Computed values

## SrPdS2O8 (R-3, no. 148)
HSE06 results
theoretical Eg^dir: 3.55 eV

## yttrium(III) telluride (R-3, no. 148)
HSE06 results
theoretical Eg^dir: 1.84 eV
theoretical E_gap with SO coupling: 1.27 eV
theoretical SOC-corrected minimum direct gap: 1.52 eV

## TcAgF6 (R-3, no. 148)
HSE06 results
theoretical Eg^dir: 0.91 eV

## Ir2TiMg (Fm-3m, no. 225)
HSE06 results
theoretical Eg^dir: 0.54 eV
theoretical E_gap with SO coupling: 0.16 eV
theoretical SOC-corrected minimum direct gap: 0.16 eV

## C13H15NO4S (P21, no. 4)
HSE06 results
theoretical Eg^dir: 4.52 eV
theoretical E_gap with SO coupling: 4.44 eV

## TiAlKO4 (P31c, no. 159)
HSE06 results
theoretical Eg^dir: 6.01 eV
theoretical E_gap with SO coupling: 6.01 eV

## InCuSrS3 (P21/m, no. 11)
HSE06 results
theoretical Eg^dir: 1.67 eV
theoretical E_gap with SO coupling: 1.67 eV

## Al2YBa3O8 (P2/c, no. 13)
HSE06 results
theoretical Eg^dir: 2.41 eV

## VCsHP3O10 (C2/c, no. 15)
HSE06 results
theoretical Eg^dir: 3.47 eV

## MnZn2Br6 (Ibam, no. 72)
HSE06 results
theoretical Eg^dir: 4.59 eV

## WAc2N4 (C2/m, no. 12)
HSE06 results
theoretical Eg^dir: 2.87 eV
theoretical E_gap with SO coupling: 2.63 eV
theoretical SOC-corrected minimum direct gap: 2.84 eV

## β-palladium(II) chloride
HSE06 results
theoretical Eg^dir: 2.63 eV
theoretical E_gap with SO coupling: 2.50 eV